A (11-20) slab of hexagonal Ti2SeS (space group P-6m2) (11.5 Å film) was studied in PBEsol, where its work function equals 3.8 eV.